Calculated properties

When CaAl2Ge2 (#164) (lattice parameters set to YAl2Ge2 values) is calculated with PBEsol+SOC, the density of states within about 0.2 eV of the Fermi level is 0.183 states/eV per atom.
We ran PET-OMat-S (machine-learned potential) on Ta10CoRh (I4/mmm) and found that its transverse speed of sound in a polycrystal is 1.804 km/s and its elastic Debye temperature is 234.6 K.